DFT results

| Crystal | Space group | Case | Functional | Remark | Result |
|---|---|---|---|---|---|
| W₃MoO₁₂ | #123 | - | PBEsol | - | elastic stiffness coefficient c33 631.1 GPa; elastic stiffness coefficient c44 67.70 GPa; ν_H 0.275; longitudinal sound velocity v_l (polycrystalline) 8.055 km/s; polycrystalline transverse sound velocity 4.486 km/s; Debye temperature derived from elastic moduli 620.6 K |
| Ta₃Co₈Al | #12 | P = 3 GPa | LDA | - | density of states within about 0.4 eV of the Fermi energy 0.695 states/eV per atom |
| Nb₂CuAl | #47 | +2% (001) biaxial strain | r2SCAN | without LO-TO splitting | highest phonon wavenumber at q = 0 (without LO–TO splitting) 340 cm⁻¹ |
| RbCuAlN₂ | #115 | - | PET-OMat-S (machine-learned potential) | - | atomic volume 17.0 A^3/atom |
| BST 50/50 | #8 | +1.6% (010) biaxial strain | PBEsol | - | largest Ba–ligand distance in the first coordination shell 2.950 Å; (010) out-of-plane strain -0.750 % |
| L10 TiGa | P4/mmm | - | PBE | - | density of states within about 0.2 eV of the Fermi energy 0.734 states/eV per atom; avg. Fermi velocity v_F 4.135 10⁵ m/s |
| NiCu₂Zn | #123 | +2% (001) biaxial strain, out-of-plane dimension fixed | PBEsol | - | density of states within about 0.2 eV of the Fermi energy 0.290 states/eV per atom; avg. Fermi velocity v_F 6.316 10⁵ m/s; ΔE vs. the undeformed cell 9.460 meV/atom; average in-plane stress (σ_xx + σ_yy)/2 (tensile > 0) 6.552 GPa |
| La₄N₃F₃ | #10 | -4.5% (001) biaxial strain, out-of-plane dimension fixed | HSEsol | - | calculated direct gap E_g,dir 2.036 eV |